Relaxed structures from a DFT study of a free-standing (111) film of 6 cation layers cut from polar orthorhombic (Pca21) HfO2; polar axis c, 1×2 cell, with 2 × (OH⁻ added on the positive face and H⁺ added on the negative face), doped with 2 La for Hf and 1 O vacancy per 90 Å² cell

They can include metastable forms, forms that only their symmetry keeps from distorting, and reference structures, such as a clean host or a free molecule. Many lattices were held, and may come from another functional. Learned potentials proposed many of the starting structures, and made any amorphous part.

A film (4 H, 46 Hf, 2 La and 97 O atoms), relaxed in r2SCAN+rVV10:
149
Lattice="7.1084 0 0 7.0753 12.638 0 0 0 33" pbc="T T F"
H 9.134 11.414 6.977
H 8.544 3.779 7.057
O 8.003 3.306 7.697
O 9.047 10.889 7.777
O 4.645 6.272 8.19
O 12.154 11.87 8.224
O 0.476 0.394 8.346
O 8.779 5.765 8.304
O 7.121 8.738 8.407
O 3.694 2.652 8.474
Hf 7.031 11.14 8.923
Hf 3.515 4.838 9.041
O 10.458 8.745 8.957
Hf 1.71 1.794 9.086
Hf 5.206 1.237 9.2
Hf 8.71 7.626 9.211
Hf 5.375 7.885 9.152
Hf 10.632 10.858 9.224
Hf 7.274 4.535 9.377
O 6.73 2.556 9.585
O 3.278 0.282 9.677
O 6.937 6.544 9.875
O 12.562 9.94 9.937
O 9.053 3.727 10.092
O 5.165 4.561 10.163
O 8.519 10.797 10.201
O 9.978 6.353 10.411
O 13.244 12.526 10.466
O 1.561 1.389 11.142
O 4.538 1.996 11.107
O 8.171 8.302 11.14
O 5.143 7.687 11.184
O 10.711 10.847 11.387
O 7.271 4.615 11.592
Hf 3.445 0.376 11.825
Hf 5.361 3.651 12.011
Hf 6.992 6.749 12.006
Hf 12.291 9.624 12.076
Hf 8.836 9.978 12.093
Hf 7.057 0.216 12.227
Hf 8.786 3.248 12.166
O 3.365 4.401 12.284
Hf 10.672 6.513 12.276
O 6.839 10.719 12.394
O 6.874 2.283 12.688
O 10.484 8.57 12.745
O 8.934 12.027 12.745
O 5.422 5.736 12.944
O 5.026 0.04 13.054
O 8.675 6.448 13.106
O 2.848 1.809 13.328
O 6.323 8.299 13.35
O 11.543 10.37 14.096
O 5.062 3.554 14.166
O 8.535 3.886 14.216
O 8.667 9.571 14.163
O 7.103 0.168 14.391
O 10.717 6.616 14.509
Hf 10.516 8.732 14.908
Hf 12.56 11.829 14.994
La 6.93 2.394 15.129
Hf 3.46 2.52 15.094
Hf 8.893 5.705 15.065
La 8.989 11.851 15.146
Hf 5.177 5.429 15.158
O 6.929 6.425 15.221
Hf 7.125 8.548 15.221
O 4.809 1.067 15.698
O 6.899 10.55 15.792
O 3.345 4.388 15.858
O 1.889 1.618 15.977
O 8.978 7.713 15.975
O 5.118 8.424 16.02
O 10.043 10.216 16.376
O 6.167 4.195 16.47
O 12.192 11.689 17.134
O 8.606 5.382 17.182
O 4.472 6.115 17.157
O 8.006 12.359 17.309
O 7.164 8.596 17.493
O 3.683 2.404 17.555
O 6.854 2.118 17.898
Hf 6.934 10.757 17.924
Hf 3.41 4.483 17.97
Hf 5.291 7.717 18.026
Hf 5.134 0.973 18.06
Hf 1.797 1.393 18.054
Hf 8.722 7.323 18.103
Hf 10.623 10.515 18.25
Hf 7.04 4.287 18.261
O 10.407 8.435 18.334
O 6.845 6.308 18.743
O 10.384 12.605 18.69
O 8.877 3.389 18.887
O 12.476 9.728 18.922
O 8.626 10.449 19.039
O 5.078 4.219 19.102
O 9.834 5.982 19.325
O 13.341 12.334 19.308
O 4.589 1.685 20.033
O 1.528 1.098 20.141
O 8.097 8.007 20.078
O 5.081 7.411 20.156
O 7.132 4.279 20.469
O 10.685 10.621 20.473
Hf 3.391 0.132 20.843
Hf 6.919 6.461 20.862
Hf 5.265 3.342 21.004
Hf 8.821 9.664 20.98
Hf 8.685 3.023 21.122
Hf 12.231 9.337 21.113
Hf 14.131 12.568 21.143
O 3.28 4.119 21.207
Hf 3.503 6.257 21.161
O 6.826 10.448 21.206
O 6.832 1.948 21.699
O 10.376 8.27 21.702
O 5.345 5.416 21.85
O 8.885 11.747 21.823
O 12.149 12.433 21.949
O 8.62 6.1 21.951
O 2.843 1.669 22.237
O 6.362 7.992 22.259
O 8.058 3.693 23.031
O 11.597 10.019 23.031
O 5.075 3.133 23.083
O 8.616 9.456 23.068
O 0.033 0.003 23.393
O 3.575 6.326 23.406
Hf 6.912 2.089 23.904
Hf 5.06 4.966 23.922
Hf 8.781 5.449 23.864
Hf 10.452 8.416 23.904
Hf 8.597 11.286 23.902
Hf 12.319 11.765 23.86
Hf 3.351 1.962 24.145
O 6.774 6.027 24.224
Hf 6.887 8.291 24.154
O 10.31 12.349 24.21
O 3.205 4.111 24.622
O 6.748 10.433 24.622
O 5.207 1.103 24.682
O 8.745 7.427 24.679
O 1.504 1.766 24.89
O 5.04 8.095 24.9
O 6.169 3.626 25.259
O 9.701 9.953 25.251
H 6.67 3.917 26.023
H 10.195 10.246 26.019

A film (4 H, 46 Hf, 2 La and 97 O atoms), relaxed in r2SCAN+rVV10:
149
Lattice="7.1084 0 0 7.0753 12.638 0 0 0 33" pbc="T T F"
H 8.544 3.752 7.008
H 9.154 11.473 6.997
O 8.007 3.288 7.659
O 9.086 10.888 7.757
O 4.63 6.301 8.143
O 8.774 5.765 8.236
O 12.166 11.919 8.214
O 0.546 0.384 8.281
O 3.689 2.633 8.434
O 7.128 8.771 8.375
O 10.456 8.769 8.946
Hf 7.052 11.171 8.898
Hf 3.503 4.85 8.98
Hf 1.726 1.791 9.062
Hf 8.714 7.631 9.149
Hf 5.373 7.906 9.107
Hf 5.188 1.248 9.192
Hf 10.651 10.891 9.218
Hf 7.269 4.528 9.317
O 6.737 2.547 9.556
O 3.29 0.294 9.706
O 6.938 6.545 9.8
O 12.559 9.966 9.9
O 9.063 3.731 10.046
O 5.142 4.55 10.101
O 8.549 10.873 10.191
O 9.959 6.344 10.354
O 13.315 12.552 10.43
O 1.561 1.382 11.133
O 4.544 1.988 11.09
O 5.141 7.679 11.128
O 8.164 8.325 11.067
O 10.73 10.898 11.395
O 7.248 4.591 11.487
Hf 3.425 0.414 11.876
Hf 7.011 6.727 11.921
Hf 5.371 3.634 11.961
Hf 12.315 9.634 12.037
Hf 8.854 9.989 12.023
Hf 8.793 3.289 12.133
Hf 7.107 0.207 12.21
Hf 10.687 6.495 12.216
O 3.381 4.403 12.268
O 6.866 10.74 12.323
O 6.917 2.25 12.73
O 10.459 8.568 12.65
O 5.454 5.682 12.875
O 8.956 12.028 12.883
O 5.115 0.159 13.024
O 8.69 6.426 12.989
O 6.355 8.275 13.241
O 2.823 1.94 13.272
O 11.669 10.33 14.002
O 5.14 3.375 14.087
O 8.162 3.986 14.069
O 8.678 9.722 14.097
O 10.75 6.547 14.412
O 7.214 0.285 14.484
Hf 10.547 8.718 14.761
Hf 6.97 2.438 14.866
Hf 12.404 11.988 14.946
Hf 5.196 5.279 15.016
Hf 8.871 5.656 14.983
Hf 8.719 11.599 15.041
Hf 3.54 2.205 15.138
Hf 7.043 8.549 15.12
O 3.339 0.083 15.16
O 6.875 6.405 15.181
O 8.928 7.719 15.638
O 6.836 10.613 15.593
O 3.371 4.241 15.668
O 5.391 1.44 15.834
O 5.046 8.356 15.93
O 1.552 2.108 15.989
O 9.946 10.15 16.23
O 6.345 3.988 16.261
O 4.5 6.033 17.008
O 8.68 5.285 17.064
O 12.125 11.904 17.084
O 8.514 12.201 17.125
O 7.074 8.485 17.304
O 3.595 2.302 17.403
Hf 3.418 4.417 17.817
Hf 5.449 7.532 17.912
Hf 1.778 1.403 17.956
La 9.002 7.554 18.034
La 6.873 10.717 18.039
Hf 10.5 10.864 17.997
Hf 5.177 1.14 18.055
O 6.938 2.122 18.118
Hf 7.134 4.243 18.127
O 11.83 9.387 18.544
O 6.9 6.246 18.708
O 3.342 0.098 18.772
O 8.981 3.424 18.887
O 5.13 4.084 18.918
O 8.94 9.955 18.886
O 10.122 5.948 19.259
O 13.287 12.547 19.357
O 1.528 1.113 20.114
O 4.508 1.788 20.072
O 5.139 7.44 20.082
O 8.088 8.007 20.225
O 7.164 4.3 20.404
O 10.756 10.74 20.455
Hf 6.945 6.463 20.817
O 6.831 10.437 20.798
Hf 3.413 0.191 20.863
Hf 5.306 3.394 20.941
Hf 8.889 9.698 20.964
Hf 7.062 0.017 21.148
Hf 8.714 3.052 21.063
Hf 3.537 6.245 21.142
Hf 12.201 9.349 21.073
O 3.314 4.143 21.227
O 10.396 8.295 21.634
O 6.848 2.001 21.676
O 5.373 5.438 21.814
O 8.843 11.731 21.781
O 8.661 6.087 21.918
O 12.188 12.478 21.968
O 2.788 1.686 22.257
O 6.303 8.036 22.255
O 5.09 3.147 23.049
O 8.057 3.728 23.014
O 8.603 9.472 23.034
O 11.621 10.042 22.984
O 0.058 0.038 23.389
O 3.61 6.359 23.394
Hf 8.799 5.471 23.831
Hf 6.933 2.131 23.886
Hf 5.077 4.973 23.89
Hf 10.476 8.433 23.882
Hf 8.602 11.299 23.885
Hf 12.324 11.805 23.863
Hf 3.354 2.002 24.134
Hf 6.883 8.301 24.125
O 6.781 6.062 24.195
O 10.312 12.365 24.179
O 3.224 4.139 24.599
O 8.763 7.452 24.638
O 6.755 10.464 24.593
O 5.214 1.132 24.67
O 1.515 1.815 24.898
O 5.041 8.149 24.906
O 6.176 3.656 25.242
O 9.715 9.968 25.22
H 6.68 3.951 26.003
H 10.204 10.247 25.997

A film (4 H, 46 Hf, 2 La and 97 O atoms), relaxed in r2SCAN+rVV10:
149
Lattice="7.1084 0 0 7.0753 12.638 0 0 0 33.3" pbc="T T F"
H 9.991 10.948 7.023
O 9.52 11.019 7.857
H 8.593 12.229 8.029
O 0.824 0.158 8.509
O 8.688 5.39 8.545
O 4.478 6.319 8.541
O 12.249 11.724 8.495
O 3.319 2.741 8.592
O 6.786 8.987 8.581
O 7.209 2.723 8.955
O 10.71 8.904 9.122
La 5.262 1.437 9.223
La 8.746 7.762 9.197
Hf 3.43 4.812 9.345
Hf 6.862 11.004 9.372
Hf 1.829 1.75 9.517
Hf 5.308 7.907 9.49
Hf 10.714 10.893 9.6
Hf 7.3 4.567 9.798
O 3.263 0.272 10.081
O 6.835 6.55 10.162
O 5.214 4.192 10.28
O 8.643 10.575 10.327
O 9.054 3.667 10.519
O 12.568 10.003 10.477
O 9.986 6.245 10.747
O 13.516 12.582 10.723
O 1.525 1.4 11.547
O 4.503 2.02 11.553
O 5.063 7.71 11.551
O 8.055 8.34 11.556
O 10.682 10.914 11.811
O 7.184 4.588 11.894
Hf 3.412 0.427 12.252
Hf 6.956 6.785 12.3
Hf 5.287 3.656 12.405
Hf 8.82 9.991 12.386
Hf 12.267 9.636 12.521
Hf 7.067 0.213 12.601
Hf 8.767 3.291 12.584
Hf 10.618 6.545 12.616
O 3.337 4.43 12.706
O 6.854 10.755 12.701
O 6.86 2.267 13.114
O 10.397 8.596 13.104
O 5.382 5.709 13.256
O 8.917 12.036 13.252
O 5.076 0.119 13.391
O 8.627 6.449 13.413
O 2.765 1.934 13.698
O 6.28 8.281 13.692
O 11.613 10.337 14.447
O 5.083 3.368 14.506
O 8.099 4.003 14.472
O 8.614 9.693 14.501
O 7.153 0.271 14.838
O 10.702 6.595 14.844
Hf 10.466 8.755 15.243
Hf 6.928 2.424 15.254
Hf 5.152 5.3 15.433
Hf 8.837 5.671 15.362
Hf 8.685 11.621 15.427
Hf 12.364 11.983 15.351
Hf 7.041 8.537 15.549
O 3.298 0.101 15.594
Hf 3.505 2.209 15.56
O 6.838 6.423 15.583
O 3.295 4.258 16.059
O 6.826 10.579 16.054
O 5.364 1.384 16.226
O 8.904 7.706 16.223
O 1.512 2.142 16.358
O 5.047 8.472 16.355
O 6.309 3.965 16.618
O 9.843 10.285 16.616
O 8.613 5.38 17.45
O 4.539 5.999 17.383
O 12.15 11.697 17.447
O 8.074 12.317 17.382
O 3.58 2.26 17.782
O 7.117 8.581 17.777
Hf 3.365 4.424 18.19
Hf 6.901 10.743 18.185
Hf 1.712 1.344 18.297
Hf 5.25 7.668 18.294
Hf 5.148 0.976 18.376
Hf 8.685 7.3 18.375
O 6.835 2.1 18.522
Hf 7.04 4.21 18.49
O 10.373 8.42 18.522
Hf 10.576 10.529 18.486
O 6.824 6.256 19
O 10.361 12.574 19.001
O 8.898 3.394 19.166
O 12.436 9.714 19.166
O 5.049 4.127 19.29
O 8.586 10.445 19.288
O 9.875 5.975 19.543
O 13.413 12.292 19.543
O 4.553 1.655 20.327
O 8.089 7.975 20.325
O 1.522 1.081 20.408
O 5.06 7.401 20.406
O 7.107 4.263 20.718
O 10.645 10.582 20.717
Hf 3.358 0.108 21.113
Hf 6.895 6.428 21.112
Hf 5.257 3.32 21.241
Hf 8.794 9.64 21.239
Hf 8.668 3.005 21.366
Hf 10.589 6.232 21.409
Hf 12.205 9.324 21.364
Hf 14.126 12.55 21.41
O 3.268 4.102 21.459
O 6.805 10.421 21.46
O 6.815 1.926 21.956
O 10.353 8.245 21.955
O 5.321 5.398 22.088
O 8.859 11.717 22.088
O 8.603 6.074 22.192
O 12.14 12.392 22.193
O 2.806 1.652 22.507
O 6.343 7.971 22.506
O 5.057 3.112 23.324
O 8.034 3.677 23.284
O 8.595 9.431 23.324
O 11.571 9.996 23.284
O 3.555 6.302 23.656
O 7.093 12.621 23.657
Hf 8.762 5.425 24.111
Hf 12.299 11.743 24.112
Hf 6.894 2.071 24.156
Hf 5.038 4.94 24.167
Hf 10.432 8.39 24.155
Hf 8.576 11.258 24.167
Hf 3.326 1.944 24.403
Hf 6.864 8.263 24.402
O 6.752 6.004 24.465
O 10.29 12.323 24.466
O 5.186 1.082 24.929
O 3.186 4.09 24.874
O 8.724 7.401 24.928
O 6.723 10.408 24.874
O 1.482 1.751 25.152
O 5.019 8.07 25.152
O 6.142 3.606 25.509
O 9.679 9.924 25.509
H 6.639 3.895 26.277
H 10.177 10.213 26.277

A film (4 H, 46 Hf, 2 La and 97 O atoms), relaxed in r2SCAN+rVV10:
149
Lattice="7.1084 0 0 7.0753 12.638 0 0 0 33.2" pbc="T T F"
H 8.353 10.568 7.018
H 6.4 8.864 7.476
O 7.901 10.071 7.704
O 6.359 8.11 8.075
O 4.497 6.002 8.213
O 12.306 11.698 8.422
O 0.894 0.202 8.481
O 3.339 2.684 8.464
O 8.689 5.44 8.526
O 7.253 2.729 8.856
O 10.689 8.907 8.957
La 5.312 1.452 9.117
La 8.557 7.858 9.084
Hf 3.41 4.681 9.181
Hf 7.085 11.237 9.25
Hf 1.851 1.665 9.412
Hf 4.976 7.485 9.428
Hf 7.305 4.545 9.711
Hf 10.984 10.805 9.653
O 3.365 0.198 10.01
O 6.789 6.519 10.125
O 5.232 4.156 10.186
O 5.666 9.941 10.309
O 8.789 10.566 10.267
O 9.078 3.667 10.431
O 10.361 6.393 10.487
O 6.461 0.024 10.689
O 1.61 1.371 11.464
O 4.536 2.033 11.464
O 5.149 7.717 11.535
O 8.157 8.302 11.455
O 10.859 10.884 11.746
O 7.229 4.575 11.81
Hf 3.513 0.424 12.158
Hf 7.014 6.772 12.228
Hf 5.338 3.653 12.306
Hf 8.931 9.969 12.294
Hf 12.423 9.613 12.412
Hf 7.172 0.215 12.535
Hf 8.832 3.278 12.48
Hf 10.706 6.553 12.516
O 3.391 4.458 12.557
O 6.978 10.75 12.592
O 6.936 2.265 13.022
O 10.482 8.6 13.017
O 5.444 5.701 13.177
O 9.041 12.009 13.163
O 5.17 0.129 13.318
O 8.724 6.425 13.287
O 2.841 1.941 13.608
O 6.405 8.28 13.617
O 5.156 3.37 14.411
O 8.184 4.004 14.376
O 8.71 9.689 14.419
O 11.741 10.321 14.353
O 10.789 6.6 14.744
O 7.255 0.266 14.75
Hf 10.57 8.758 15.147
Hf 7.015 2.427 15.16
Hf 5.239 5.301 15.345
Hf 8.927 5.67 15.262
Hf 8.785 11.614 15.339
Hf 12.456 11.977 15.26
O 3.393 0.101 15.508
Hf 3.593 2.207 15.466
O 6.934 6.419 15.481
Hf 7.145 8.54 15.475
O 3.381 4.26 15.964
O 6.926 10.579 15.972
O 5.458 1.385 16.133
O 9.002 7.703 16.133
O 1.598 2.145 16.266
O 5.146 8.464 16.267
O 6.395 3.964 16.524
O 9.95 10.284 16.522
O 4.63 5.999 17.29
O 8.173 12.315 17.293
O 8.704 5.377 17.353
O 12.246 11.697 17.358
O 3.671 2.26 17.688
O 7.214 8.579 17.692
Hf 3.456 4.422 18.095
Hf 6.997 10.745 18.099
Hf 1.805 1.344 18.204
Hf 5.344 7.666 18.204
Hf 5.24 0.978 18.282
Hf 8.782 7.296 18.283
O 6.928 2.101 18.429
Hf 7.133 4.209 18.395
O 10.468 8.42 18.433
Hf 10.674 10.529 18.395
O 6.917 6.254 18.908
O 10.456 12.573 18.91
O 8.991 3.394 19.074
O 12.531 9.713 19.075
O 5.142 4.126 19.195
O 8.683 10.445 19.196
O 9.969 5.972 19.449
O 13.507 12.295 19.451
O 4.646 1.656 20.233
O 8.186 7.973 20.234
O 1.617 1.081 20.314
O 5.155 7.4 20.314
O 7.201 4.262 20.622
O 10.741 10.581 20.625
Hf 3.453 0.108 21.02
Hf 6.991 6.427 21.019
Hf 5.352 3.32 21.146
Hf 8.891 9.638 21.146
Hf 8.763 3.005 21.272
Hf 3.576 6.231 21.315
Hf 12.302 9.323 21.272
Hf 7.114 12.551 21.316
O 3.363 4.101 21.366
O 6.902 10.42 21.366
O 6.91 1.925 21.863
O 10.449 8.244 21.863
O 5.417 5.397 21.993
O 8.955 11.716 21.994
O 8.698 6.072 22.098
O 12.236 12.392 22.099
O 2.9 1.651 22.414
O 6.439 7.97 22.413
O 5.152 3.112 23.23
O 8.128 3.677 23.19
O 8.69 9.431 23.23
O 11.666 9.996 23.191
O 3.651 6.301 23.561
O 7.189 12.62 23.562
Hf 8.857 5.424 24.017
Hf 12.394 11.743 24.018
Hf 6.989 2.071 24.063
Hf 5.133 4.939 24.072
Hf 10.527 8.389 24.062
Hf 8.671 11.257 24.073
Hf 3.421 1.943 24.309
Hf 6.959 8.262 24.309
O 6.847 6.003 24.373
O 10.385 12.322 24.374
O 5.281 1.082 24.833
O 3.281 4.089 24.78
O 8.819 7.4 24.832
O 6.819 10.408 24.78
O 1.576 1.751 25.06
O 5.114 8.069 25.059
O 6.235 3.604 25.416
O 9.773 9.923 25.417
H 6.734 3.897 26.182
H 10.272 10.215 26.182

A film (4 H, 46 Hf, 2 La and 97 O atoms), relaxed in r2SCAN+rVV10:
149
Lattice="7.1084 0 0 7.0753 12.638 0 0 0 33.3" pbc="T T F"
H 9.858 10.719 7.024
O 9.404 10.9 7.85
H 8.784 12.55 7.766
O 1.045 0.542 8.128
O 12.036 11.788 8.39
O 4.617 6.217 8.526
O 3.319 2.87 8.621
O 8.673 5.703 8.704
O 7.048 8.491 8.664
La 7.051 10.962 8.921
O 7.162 2.803 9.012
La 5.226 1.413 9.17
O 10.419 8.656 9.215
Hf 3.449 4.856 9.376
Hf 1.828 1.831 9.521
Hf 5.29 7.823 9.525
Hf 8.677 7.626 9.606
Hf 10.671 10.831 9.566
Hf 7.263 4.619 9.851
O 3.214 0.271 10.07
O 6.861 6.57 10.324
O 12.434 9.85 10.278
O 5.177 4.318 10.39
O 8.742 10.605 10.417
O 9.033 3.769 10.527
O 6.535 0.151 10.614
O 9.982 6.35 10.772
O 4.486 2.061 11.523
O 8.15 8.306 11.509
O 1.566 1.474 11.562
O 5.084 7.68 11.59
O 10.771 10.966 11.82
O 7.175 4.59 11.941
Hf 3.42 0.457 12.224
Hf 5.282 3.652 12.432
Hf 6.958 6.783 12.409
Hf 12.287 9.655 12.434
Hf 8.872 10.042 12.367
Hf 7.067 0.243 12.512
Hf 8.778 3.323 12.599
O 6.86 10.77 12.552
O 3.343 4.474 12.719
Hf 10.654 6.57 12.668
O 6.871 2.284 13.12
O 10.422 8.631 13.096
O 8.922 12.055 13.217
O 5.398 5.719 13.315
O 5.107 0.158 13.358
O 8.663 6.481 13.44
O 2.793 1.971 13.706
O 6.332 8.339 13.676
O 11.67 10.356 14.413
O 5.098 3.391 14.531
O 8.116 4.034 14.49
O 8.631 9.738 14.496
O 7.173 0.291 14.824
O 10.729 6.635 14.864
Hf 6.95 2.435 15.25
Hf 10.5 8.806 15.237
Hf 12.387 12.011 15.322
Hf 8.864 5.699 15.387
Hf 8.702 11.662 15.414
Hf 5.18 5.321 15.465
O 3.327 0.126 15.569
Hf 3.526 2.236 15.564
O 6.863 6.463 15.577
Hf 7.073 8.581 15.553
O 3.314 4.29 16.074
O 6.852 10.614 16.054
O 5.388 1.41 16.227
O 8.93 7.746 16.224
O 1.535 2.162 16.358
O 5.074 8.507 16.352
O 6.339 3.994 16.628
O 9.879 10.324 16.603
O 4.563 6.032 17.396
O 12.175 11.73 17.437
O 8.106 12.347 17.378
O 8.636 5.418 17.461
O 3.602 2.29 17.787
O 7.142 8.617 17.776
Hf 3.388 4.456 18.202
Hf 6.925 10.781 18.181
Hf 1.735 1.375 18.299
Hf 5.277 7.707 18.295
Hf 5.173 1.006 18.371
Hf 8.711 7.341 18.379
O 6.86 2.132 18.525
Hf 7.064 4.242 18.498
O 10.4 8.458 18.521
Hf 10.603 10.566 18.478
O 6.847 6.292 19.002
O 10.387 12.607 19
O 8.921 3.427 19.17
O 12.461 9.75 19.164
O 5.074 4.16 19.294
O 8.613 10.478 19.282
O 9.897 6.011 19.547
O 13.44 12.327 19.539
O 4.579 1.688 20.327
O 8.113 8.013 20.325
O 1.548 1.115 20.409
O 5.084 7.437 20.405
O 7.132 4.298 20.722
O 10.671 10.619 20.714
Hf 3.385 0.143 21.111
Hf 6.92 6.464 21.113
Hf 5.281 3.352 21.243
Hf 8.821 9.678 21.235
Hf 8.694 3.039 21.368
Hf 10.614 6.269 21.411
Hf 12.231 9.361 21.362
Hf 14.151 12.586 21.408
O 3.293 4.137 21.459
O 6.832 10.457 21.457
O 6.841 1.96 21.957
O 10.378 8.282 21.953
O 5.346 5.434 22.088
O 8.884 11.753 22.086
O 8.627 6.11 22.193
O 12.166 12.427 22.192
O 2.832 1.687 22.507
O 6.366 8.007 22.505
O 5.083 3.147 23.326
O 8.059 3.712 23.285
O 8.619 9.467 23.321
O 11.596 10.033 23.281
O 0.043 0.018 23.655
O 3.58 6.338 23.656
Hf 8.786 5.461 24.112
Hf 12.324 11.779 24.111
Hf 6.919 2.106 24.156
Hf 5.063 4.976 24.166
Hf 10.456 8.427 24.153
Hf 8.601 11.294 24.164
Hf 3.352 1.979 24.403
Hf 6.889 8.3 24.401
O 6.776 6.041 24.465
O 10.315 12.359 24.464
O 5.211 1.117 24.929
O 3.211 4.126 24.873
O 8.748 7.438 24.927
O 6.749 10.444 24.872
O 1.507 1.786 25.153
O 5.044 8.107 25.15
O 6.167 3.641 25.509
O 9.704 9.96 25.508
H 6.665 3.932 26.276
H 10.202 10.251 26.274

A film (4 H, 46 Hf, 2 La and 97 O atoms), relaxed in r2SCAN+rVV10:
149
Lattice="7.1084 0 0 7.0753 12.638 0 0 0 33.1" pbc="T T F"
H 0.821 1.084 7.018
H 9.707 11.418 7.011
O 9.438 10.777 7.674
O 1.006 0.584 7.817
O 12.045 11.834 8.236
O 3.249 2.836 8.446
O 4.613 6.19 8.359
O 8.661 5.696 8.517
O 7.055 8.485 8.47
La 7.112 10.978 8.674
O 7.129 2.833 8.755
La 5.183 1.429 9.024
O 10.428 8.625 9.066
Hf 3.42 4.84 9.192
Hf 5.293 7.82 9.332
Hf 1.751 1.797 9.357
Hf 8.67 7.628 9.425
Hf 10.671 10.81 9.357
Hf 7.238 4.616 9.653
O 3.153 0.248 9.892
O 6.849 6.563 10.139
O 12.455 9.849 10.076
O 5.156 4.276 10.199
O 8.74 10.528 10.211
O 6.726 0.221 10.347
O 8.986 3.737 10.334
O 9.957 6.316 10.594
O 4.533 2.006 11.339
O 8.143 8.281 11.337
O 1.593 1.493 11.415
O 5.072 7.67 11.398
O 10.762 10.955 11.628
O 7.153 4.581 11.755
Hf 3.407 0.442 12.047
Hf 5.278 3.636 12.247
Hf 6.949 6.77 12.224
Hf 12.283 9.647 12.228
Hf 8.865 10.026 12.169
Hf 7.075 0.24 12.311
O 6.853 10.774 12.334
Hf 8.768 3.329 12.424
O 3.344 4.454 12.514
Hf 10.646 6.561 12.477
O 6.868 2.273 12.941
O 10.415 8.62 12.904
O 8.908 12.044 13.023
O 5.386 5.709 13.13
O 5.117 0.13 13.152
O 8.657 6.456 13.252
O 2.806 1.973 13.524
O 6.326 8.335 13.484
O 11.667 10.345 14.222
O 5.096 3.384 14.347
O 8.108 4.026 14.313
O 8.623 9.73 14.305
O 7.172 0.283 14.634
O 10.722 6.625 14.674
Hf 10.495 8.799 15.043
Hf 6.946 2.425 15.068
Hf 12.386 12 15.127
Hf 8.86 5.694 15.204
Hf 8.697 11.652 15.226
Hf 5.174 5.313 15.279
O 3.325 0.114 15.368
Hf 3.525 2.228 15.382
O 6.856 6.455 15.389
Hf 7.065 8.573 15.362
O 3.308 4.282 15.888
O 6.846 10.605 15.865
O 5.384 1.397 16.039
O 8.924 7.739 16.035
O 1.532 2.151 16.173
O 5.067 8.497 16.163
O 6.331 3.985 16.445
O 9.874 10.314 16.414
O 4.555 6.024 17.21
O 12.17 11.719 17.246
O 8.104 12.336 17.19
O 8.629 5.409 17.276
O 3.599 2.279 17.604
O 7.136 8.608 17.587
Hf 3.382 4.446 18.018
Hf 6.92 10.77 17.992
Hf 1.73 1.364 18.113
Hf 5.271 7.698 18.107
Hf 5.169 0.994 18.184
Hf 8.704 7.332 18.192
O 6.855 2.121 18.337
Hf 7.058 4.232 18.313
O 10.394 8.448 18.334
Hf 10.598 10.555 18.289
O 6.841 6.283 18.815
O 10.383 12.596 18.813
O 8.916 3.416 18.984
O 12.456 9.741 18.976
O 5.068 4.151 19.11
O 8.607 10.468 19.095
O 9.89 6.002 19.361
O 13.436 12.315 19.351
O 4.576 1.676 20.141
O 8.106 8.003 20.138
O 1.543 1.104 20.222
O 5.079 7.427 20.218
O 7.127 4.286 20.535
O 10.665 10.607 20.527
Hf 3.38 0.131 20.924
Hf 6.914 6.453 20.926
Hf 8.816 9.667 21.049
Hf 5.276 3.341 21.057
Hf 8.688 3.028 21.182
Hf 10.61 6.258 21.224
Hf 12.225 9.35 21.175
Hf 14.146 12.574 21.221
O 3.288 4.126 21.274
O 6.826 10.446 21.271
O 6.836 1.948 21.771
O 10.372 8.27 21.767
O 5.342 5.423 21.901
O 8.88 11.742 21.899
O 8.621 6.099 22.005
O 12.161 12.415 22.004
O 2.827 1.675 22.321
O 6.36 7.995 22.318
O 5.077 3.137 23.139
O 8.054 3.701 23.099
O 8.614 9.456 23.134
O 11.59 10.021 23.095
O 0.038 0.006 23.467
O 3.575 6.327 23.467
Hf 8.781 5.45 23.924
Hf 12.319 11.767 23.923
Hf 6.915 2.095 23.971
Hf 5.058 4.965 23.981
Hf 10.451 8.415 23.967
Hf 8.596 11.282 23.978
Hf 3.347 1.968 24.217
Hf 6.883 8.288 24.214
O 6.771 6.028 24.28
O 10.31 12.346 24.28
O 5.206 1.105 24.739
O 3.206 4.114 24.687
O 8.743 7.427 24.737
O 6.743 10.432 24.686
O 1.502 1.774 24.967
O 5.039 8.095 24.964
O 6.161 3.629 25.324
O 9.698 9.947 25.322
H 6.66 3.922 26.089
H 10.198 10.24 26.086
